Computed values

| formula | space group | method | result |
|---|---|---|---|
| Al2ZrSc | P4/mmm | r2SCAN | ρλ product along the least favorable axis 17.0 ×10⁻¹⁶ Ω m² |
| In8Au2Pt3 | Cmmm | r2SCAN | imaginary part of the dielectric constant due to interband transitions at 3 eV 11; imaginary part of the dielectric constant due to interband transitions at 5 eV 5.2 |